Simulation summary

Sr2Pd3 intermetallic in Immm; PBEsol; elastic Debye temperature: 229.2 K